Computed values

MS0 gives orthorhombic CuNCO (Cmcm) an average electron effective mass of 0.55 m0.
PBEsol gives Cu2ZnSnS4 (I-4) (at 4 GPa) (remark: doubtful: the gap is so narrow that the bands may be inverted) an average electron effective mass of 0.07 m0.
mBEEF predicts that rhombohedral Na2InBiI6 (R3) (+1% biaxial strain in the (0001) plane) has an average electron effective mass of 0.94 m0.
HSE06+D3(BJ) gives C2H6Br5SeTa (Cmc21) (remark: doubtful) an average electron effective mass of 3.44 m0.
HISS gives monoclinic C10H6Ga2F4N4 (C2/m) (-1.5% uniaxial strain along [001]) an average electron effective mass of 3.58 m0.
r2SCAN+D4 gives triclinic C4H8N10S8 (P-1) (remark: doubtful) an average electron effective mass of 1.96 m0.
LDA predicts that La2TaNbN4O2 (Pm) has an average electron effective mass of 1.04 m0.
rVV10 gives C3H6N8 (P-1) (remark: doubtful) an average electron effective mass of 4.26 m0.
SCAN gives rhombohedral ordered Hg0.5Zn0.5O (R-3m) an average electron effective mass of 0.34 m0.
PBEsol+D3 predicts that orthorhombic InGaS3 (Cmc2_1) (+1.2% biaxial strain in the (010) plane) has an average electron effective mass of 0.19 m0.
PBEsol gives Pb4S3Te (C2/m) (-0.75% uniaxial strain along [100]) (remark: doubtful: the gap is so narrow that the bands may be inverted) an average electron effective mass of 0.12 m0.
rVV10 predicts that orthorhombic SiClF3 (trifluorochlorosilane) (Cmc2_1) (at 3 GPa) has an average electron effective mass of 0.53 m0.
PBEsol predicts that cubic Cs2LiInCl6 (Fm-3m) (on the lattice of Cs2LiFeCl6) has an average electron effective mass of 0.49 m0.
rev-vdW-DF2 predicts that monoclinic SeO2 (selenium(IV) oxide) (Cc) (remark: doubtful: it relaxed to a cell whose proportions differ from the given one's by over 8%) has an average electron effective mass of 1.51 m0.
r2SCAN+rVV10 predicts that monoclinic MgSn2Cl6 (C2/m) has an average electron effective mass of 0.62 m0.
r2SCAN+D3(BJ) gives orthorhombic C4H6S2 (Fdd2) an average electron effective mass of 1.15 m0.
BLYP predicts that orthorhombic GaAlBP3 (Imm2) has an average electron effective mass of 0.38 m0.
PBEsol gives monoclinic La2ScInO6 (P2_1/c) an average electron effective mass of 0.60 m0.
HSE06 gives BaB2PbO6 (R-3) an average electron effective mass of 0.81 m0.
AM05 gives monoclinic KAuCdSe2 (P2/c) an average electron effective mass of 0.37 m0.
r2SCAN predicts that monoclinic Ag2SiS3 (P2_1/c) has an average electron effective mass of 0.27 m0.
r2SCAN gives monoclinic SrCd2F6 (C2/m) an average electron effective mass of 0.58 m0.
r2SCAN gives monoclinic Cd2Al3GaTe8 (C2) an average electron effective mass of 0.50 m0.
r2SCAN gives tetragonal AgHgPS4 (I-4) (on the lattice of NaHgPS4) an average electron effective mass of 0.23 m0.